DFT results

Task: estimate the LDA result for rhombohedral InGa4P4Sb in R3m.
Answer: cell volume per atom 22.3 Å3/atom

Task: estimate the HISS result for LaNi2SbAs in Cmcm.
Answer: calculated E_gap 0.00 eV